Compound	Space group	Functional	Volume per atom [Å3/atom]
Be12Pt	I4/mmm, #139	r2SCAN	8.4